ZnAlAsS (R3m) by HSE -> theoretical VBM–CBM gap 2.29 eV
Mg2ScWO6 (C2/m) by BEEF-vdW -> ΔH$_f$ -2.62 eV/atom
Bi$_2$O$_2$S (P$\bar{3}$m1) by DFT-LDA -> theoretical lowest direct bandgap 1.952 eV
Sr$_2$ZnIn$_3$ (Cm) by OFR2 -> theoretical VBM–CBM gap 0.00 eV
BaSrSn$_2$Se$_4$ (P2/m) by OFR2 -> average volume per atom 29.8 Å³/atom
kesterite AgCuZnSnSe$_4$ by PET-OMat-S (machine-learned potential) -> frequency of the lowest Γ-point optical mode (negative values denote imaginary frequencies) 40.75 cm-1
Y$_2$ZrP$_3$ (I4/mmm), (001) in-plane biaxial strain of -1% by PET-OMat-S (machine-learned potential) -> frequency of the lowest Γ-point optical mode (negative values denote imaginary frequencies) 100.7 cm-1
In3Ga3Sb2As4 (Cm) by HSE12 -> electron effective mass 0.04 m_e
Ga3PSb2 (P3m1) by GAM -> average volume per atom 27.8 Å³/atom
LaRu$_2$SiAs (I4mm), (001) in-plane biaxial strain of +0.5% by PET-MAD-S 1.6 (machine-learned potential) -> frequency of the lowest Γ-point optical mode (negative values denote imaginary frequencies) 95.91 cm-1
AgYS$_2$ (I4$_1$/amd) by HSE (remark: doubtful: it includes the strain energy of another functional's geometry) -> ΔH$_f$ -1.51 eV/atom
Ca$_3$Ti$_2$O$_7$ (I4/mmm) by HSE -> crystallographic density D$_x$ 3.796 g/cc, average nearest-neighbor distance ⟨d$_{NN}$⟩ 2.044 Å, length of lattice vector a 3.838 Å, c 19.48 Å, average distance from the Ca site to its first coordination shell 2.645 Å; vs experimental value: Ca3Ti2O7 (Cmc21): density = 3.75 g/cm³ (annealed at 1200 C)
ZrCuSiP (P4/nmm) by r2SCAN+rVV10 -> density of electronic states g(E) within roughly 0.2 eV on either side of the Fermi level 0.156 states/eV per atom
AgCu$_5$ (P4/mmm), uniaxially strained by +1.5% along [110] by HSE -> frequency of the lowest Γ-point optical mode (negative values denote imaginary frequencies) 70.09 cm-1
GaSeCl (P2$_1$/m) by rVV10 -> average volume per atom 26.2 Å³/atom
B$_3$PAsSb (P3m1) by GGA-PBEsol -> elastic stiffness constant C$_{13}$ 41.85 GPa, elastic stiffness constant C$_{33}$ 326.4 GPa, elastic stiffness constant C$_{44}$ 103.3 GPa, Poisson's ratio ν$_H$ in the Hill approximation 0.163, empirically predicted hardness H$_V$ 17.35 GPa, v$_L$ (polycrystal) 7.518 km/s
Tl$_2$HfBr$_2$I$_4$ (C2/m) by GLLB-SC -> harmonic mean of the directional hole effective masses 1.255 m_e
InGaO$_3$ II, (11$\bar{2}$0) in-plane biaxial strain of +1.6% by r²SCAN -> strain energy E$_s$ 4.930 meV per atom, mean in-plane stress (negative in compression) 4.572 GPa
Sn$_2$ZrSe$_6$ (R$\bar{3}$) by HSE06+D3(BJ) -> theoretical VBM–CBM gap 0.56 eV
MnP-type VS, ε$_{biax}$ = +1% in the (001) plane, all other strains zero by HSE -> density of electronic states g(E) within roughly 0.2 eV on either side of the Fermi level 0.356 states/eV per atom, strain energy E$_s$ 2.502 meV per atom, mean in-plane stress (negative in compression) 2.859 GPa
Rh$_3$NiGa$_2$ (Cmmm) by GGA-PBEsol -> density of electronic states g(E) within roughly 0.2 eV on either side of the Fermi level 0.884 states/eV per atom, spin polarization near E$_F$ -27.31 %, Voigt–Reuss–Hill shear modulus 66.35 GPa, modulus of elasticity (Hill average) 181.2 GPa, max. atomic spin moment m$_s$ 0.505 μ_B, Poisson's ratio ν$_H$ in the Hill approximation 0.365
ordered Sn$_{0.125}$Ge$_{0.875}$ (Pmm2) by GGA-PBEsol -> average volume per atom 24.2 Å³/atom
WZnAl$_2$ (I$\bar{4}$m2), under an applied pressure of 15 GPa by HISS (remark: without LO-TO splitting) -> ω$_{max}$(Γ) 417 cm-1
ordered Ga$_{0.2}$Al$_{0.8}$N (I4/m) by PET-OMAD-S (machine-learned potential) -> elastic stiffness constant C$_{44}$ 274.0 GPa, Poisson's ratio ν$_H$ in the Hill approximation 0.195, v$_L$ (polycrystal) 10.41 km/s, S-wave velocity of the polycrystalline material 6.404 km/s, elastic Debye temperature θ$_D$ 1030 K